An aluminum substitutional on lead (Al_Pb) in Sr2CaPbS4 [P2/m, no. 10] (16.7% Al-doped) was studied in r2SCAN meta-GGA, where its M_tot per cell equals 1 μB and its largest atomic spin magnetic moment equals 0.443 μB.

Within optB88-vdW, the neutral hydrogen interstitial (H_i) in PtAgF6 [R-3, no. 148] (32 atoms/cell) is found to have an average DOS within approximately ±0.4 eV of the Fermi level of 0.621 states/eV per atom.

The (10-10) surface of CdZn2Se3 [P31m] (18.4 Å film) was studied in Stillinger-Weber (force field), where its γ_surf equals 0.86 J/m².

Within DFT (PBEsol), a neutral Pt-on-Ga antisite (site 2 of 3) in Sr2Rh3PtGa4 [P-4m2] (30-atom cell) is found to have an average DOS within approximately ±0.4 eV of the Fermi level of 0.438 states/eV per atom.

A neutral lead self-interstitial (Pb_i) in Zr3PbO8 [I-42m, no. 121] (relative to the pure elements, supercell of 24 atoms) was studied in DFT (PBEsol), where its formation energy E_f equals 5.42 eV.

Within HSE06 hybrid DFT, the (100) surface of Ti2NiAl [I4/mmm] (6.2 Å film) (remark: doubtful: it includes the strain energy of another functional's geometry) is found to have a γ_surf of 1.96 J/m².

The neutral argon interstitial (Ar_i) in Cu2ZnGeS2Se2 [Fmm2, no. 42] (relative to the pure elements, supercell of 40 atoms) was studied in r2SCAN+D3(BJ)-ATM (remark: doubtful: it includes the strain energy of another functional's geometry), where its formation energy E_f equals 3.71 eV.

A (001) slab of CsC2N5 [C2/c, no. 15] (9.0 Å thick layer) was studied in r2SCAN+SOC (remark: doubtful: it includes the strain energy of another functional's geometry), where its γ_surf equals 0.08 J/m².

Within HISS, a (10-10) slab of ScAl2 [P6_3/mmc, no. 194] (9.2 Å thick layer) is found to have an average DOS within approximately ±0.2 eV of the Fermi level of 0.529 states/eV per atom.

Cu3AlIn2Se6 [C2, no. 5] was studied in HSE06+D3(BJ), where its average electron effective mass equals 0.17 m_e.

Within DFT (PBEsol), the (11-20) surface of CoPd3 [R-3m] (6.7 Å film) is found to have a work function Φ of 4.62 eV.

A (001) slab of B19 VPt (4.7 Å thick layer) was studied in BEEF-vdW (remark: doubtful: it includes the strain energy of another functional's geometry), where its γ_surf equals 1.93 J/m².

A (110) slab of Mg3Au2In [Pmc2_1, no. 26] (7.9 Å thick layer) was studied in r2SCAN meta-GGA, where its average nearest-neighbor distance equals 2.702 Å, its slab thickness d between the centres of the outermost atoms equals 6.353 Å and its minimum interatomic distance equals 2.607 Å.

As4SO3 [P1, no. 1] was studied in r2SCAN+D3(BJ), where its K_0 equals 25 GPa.

Within r2SCAN+D3(BJ), S substituting for Cl (2-fold site) in ICl [Cm] (1 in 16) is found to have a substitution energy of 1.37 eV.

Ti2CoNiGe2 [Pmc2_1, no. 26] was studied in r2SCAN meta-GGA, where its average DOS within approximately ±0.4 eV of the Fermi level equals 0.680 states/eV per atom.

Within HISS, a (100) slab of SnO2 [Pnma, no. 62] (9.2 Å thick layer) (remark: doubtful: it includes the strain energy of another functional's geometry) is found to have a γ_surf of 0.99 J/m².

A (110) slab of MgScZr [I4mm, no. 107] (11.3 Å thick layer) was studied in r2SCAN meta-GGA, where its average DOS within approximately ±0.2 eV of the Fermi level equals 1.059 states/eV per atom.

Within HSE06 hybrid DFT, a (001) slab of RbHgSbSe3 [P2_1/c, no. 14] (12.6 Å thick layer) is found to have a valence band maximum below the vacuum level of 4.68 eV.

HfZrNi2Ge4 [P4mm] was studied in r2SCAN+rVV10+SOC, where its average DOS within approximately ±0.4 eV of the Fermi level equals 0.595 states/eV per atom.

Within r2SCAN+rVV10, an arsenic substitutional on silicon (As_Si) in tau4-FeAl3Si2 [Pbcn, no. 60] (1 out of 8) is found to have an average DOS within approximately ±0.4 eV of the Fermi level of 0.227 states/eV per atom.

A neutral zinc monovacancy (V_Zn) (site 2 of 3) in Sr2Au3Zn4Sn [P-4m2, no. 115] (relative to the pure elements, supercell of 30 atoms) was studied in optPBE-vdW (remark: doubtful: it includes the strain energy of another functional's geometry), where its formation energy E_f equals 0.61 eV.

A (100) slab of TiNb5 [Cmmm, no. 65] (9.2 Å thick layer) was studied in DFT (PBEsol), where its calculated band gap equals 0.00 eV.

Within HSE06 hybrid DFT, an oxygen substitutional on fluorine (O_F) (site 1 of 3) in CuSiF6 [P-1, no. 2] (4.17% O-doped) is found to have a cell parameter a of 4.878 Å, a b-axis length of 5.054 Å, a cell length c of 5.068 Å, an average nearest-neighbor distance at the 2-coordinate dopant site of 1.823 Å and a volumetric strain based on volume per atom of 0.284 %.